Calculated properties

Crystal, Case, Functional, Remark, Result
Mg solute at the (11-22)[1-100] symmetrical tilt grain boundary in hcp Ru, "substituting on the most compressed Ru site, one solute atom per 0.95 nm²", DFT-r2SCAN, this method missed its lab check, energy change on moving the solute from a substitutional site in bulk Ru to the segregation site -0.16 eV
Si dopant at the coincidence-matched Ru(0001)–Ti(0001) heterointerface, "substituting on the most compressed Ru site, one solute atom per 1.01 nm², matched at 16:13 surface cells, rotated by 13.9°, Ti strained by 2.2% and 2.2%", DFT-r2SCAN, "not checked against measurements; an idealized interface, with no sites tried inside the Ti; a lower structure may exist", energy change on moving the solute from a substitutional site in bulk Ru to the segregation site -0.18 eV
Cr at the coincidence boundary between Ru (0001) and WC-prototype TaN (0001) terminated by Ta, "one solute atom per 1.01 nm², matched at 16:13 surface cells, rotated by 13.9°, TaN strained by 2.2% and 2.2%", DFT-r2SCAN, "not checked against measurements; an idealized interface, with no sites tried inside the TaN", "E_seg,min (from a bulk Ru substitutional site, negative if bound) -0.08 eV"
F segregated to the coincidence interface between Ru(0001) and TiN(001), "one solute atom per 1.01 nm², matched at 16:11 surface cells, rotated by 4.3°, TiN strained by 3.1% and -0.2%", RPBE, "not checked against measurements; an idealized interface, with no sites tried inside the TiN", "E_seg,min (from a bulk Ru substitutional site, negative if bound) -3.46 eV"
Cl impurity at the coincidence-matched Ru(0001)/bilayer-graphene heterointerface, "one solute atom per 0.82 nm², matched at 13:16 surface cells, rotated by 13.9°, graphene strained by -1% and -1%", RPBE+D4, "not checked against measurements; an idealized interface, with no sites tried inside the graphene; its dispersion energy is unsure; its electronic state is unsure", "E_seg,min (from a bulk Ru substitutional site, negative if bound) -3.00 eV"